First-principles data

Within r²SCAN, Hf2ZrTiN2 (Pm) (1 + 1 superlattice) is found to have a mean distance from Zr to its 3 nearest neighbours of 2.289 Å and a mean distance from Ti to its 3 nearest neighbours of 2.131 Å.